| Formula | Space group | System | Method | Result |
|---|---|---|---|---|
| Sc<sub>3</sub>TiN<sub>4</sub> | R-3m | spin-orbit: if heavy | r2SCAN with the coupling to phonons | Sommerfeld coefficient γ (r2SCAN, SOC-corrected where applicable) 4.47 mJ/(mol K²) |
| Ti<sub>4</sub>Co<sub>7</sub>Si<sub>6</sub> | Im-3m | - | r2SCAN with the coupling to phonons | Sommerfeld coefficient γ (r2SCAN, SOC-corrected where applicable) 32.62 mJ/(mol K²) |
| MgPd2 | Pnma | - | r2SCAN with the coupling to phonons | Sommerfeld coefficient γ (r2SCAN, SOC-corrected where applicable) 1.55 mJ/(mol K²) |
| Y5ZrN4 | C2/m | - | r2SCAN with the coupling to phonons | Sommerfeld coefficient γ (r2SCAN, SOC-corrected where applicable) 9.58 mJ/(mol K²) |
| La<sub>3</sub>YO | Pm-3m | - | r2SCAN with the coupling to phonons | Sommerfeld coefficient γ (r2SCAN, SOC-corrected where applicable) 14.34 mJ/(mol K²) |
| Er3Pd2CuIn3 | P-62m | - | r2SCAN with the coupling to phonons | Sommerfeld coefficient γ (r2SCAN, SOC-corrected where applicable) 19.82 mJ/(mol K²) |
| ScAg<sub>5</sub> | C2/m | spin-orbit: if heavy | r2SCAN with the coupling to phonons | Sommerfeld coefficient γ (r2SCAN, SOC-corrected where applicable) 7.99 mJ/(mol K²) |
| Zr<sub>4</sub>SiC<sub>3</sub> | P6<sub>3</sub>/mmc | - | r2SCAN with the coupling to phonons | Sommerfeld coefficient γ (r2SCAN, SOC-corrected where applicable) 7.06 mJ/(mol K²) |
| RhHgTl<sub>3</sub> | Pm-3m | - | Eliashberg theory (on r2SCAN's linear response, with PBEsol's spin-orbit correction) | Sommerfeld coefficient γ (r2SCAN, SOC-corrected where applicable) 6.92 mJ/(mol K²); superconducting transition temperature from anisotropic Eliashberg theory in r2SCAN, including any correction for spin-orbit coupling 0.4 K; λ 0.50; superconducting critical temperature T<sub>c</sub> from the isotropic Eliashberg equations 0.3 K; defect-free London length λ<sub>L</sub> calculated with r2SCAN, including the spin-orbit correction if any 62 nm; clean-limit coherence length (r2SCAN, with any SOC correction) 1832 nm |
| Lu3Se2S2 | C2/m | - | Eliashberg theory (on r2SCAN's linear response, with PBEsol's spin-orbit correction) | Sommerfeld coefficient γ (r2SCAN, SOC-corrected where applicable) 5.67 mJ/(mol K²); superconducting transition temperature from anisotropic Eliashberg theory in r2SCAN, including any correction for spin-orbit coupling 0.1 K; λ 0.32; superconducting critical temperature T<sub>c</sub> (isotropic Migdal–Eliashberg, r2SCAN, with any spin–orbit coupling correction) 0.0 K; λ<sub>ep</sub>⟨(ħω)²⟩ in r²SCAN, including any correction for spin–orbit coupling 101 meV²; electron-phonon-coupling-weighted log-average phonon energy 13.5 meV |
| PdPtSi<sub>2</sub> | P2<sub>1</sub>/m | - | Eliashberg theory (on r2SCAN's linear response, with PBEsol's spin-orbit correction) | Sommerfeld coefficient γ (r2SCAN, SOC-corrected where applicable) 3.18 mJ/(mol K²); superconducting transition temperature from anisotropic Eliashberg theory in r2SCAN, including any correction for spin-orbit coupling 0.2 K; λ 0.37; superconducting critical temperature T<sub>c</sub> from the isotropic Eliashberg equations 0.1 K; defect-free London length λ<sub>L</sub> calculated with r2SCAN, including the spin-orbit correction if any 47 nm; coherence length ξ of the defect-free superconductor 5101 nm |
| nisbite (nickel diantimonide) | - | - | Eliashberg theory (on r2SCAN's linear response, with PBEsol's spin-orbit correction) | Sommerfeld coefficient γ (r2SCAN, SOC-corrected where applicable) 4.12 mJ/(mol K²); superconducting transition temperature from anisotropic Eliashberg theory in r2SCAN, including any correction for spin-orbit coupling 0.0 K; λ 0.28; superconducting critical temperature T<sub>c</sub> from the isotropic Eliashberg equations 0.0 K; λ<sub>ep</sub>⟨(ħω)²⟩ in r²SCAN, including any correction for spin–orbit coupling 77 meV²; logarithmic moment ω<sub>log</sub> of the Eliashberg spectral function at the r2SCAN level, after any spin-orbit correction 13.4 meV |